{"compound": "yttrium cobalt germanide (YCoGe2)", "space_group": "Cmcm", "method": "PBEsol+DMFT at 600 K with a fixed double counting", "magnetic ions' share of the states at the poorer edge of the gap by DMFT, taken as 0 if there is no gap or a wide band sets it [%]": 0.00}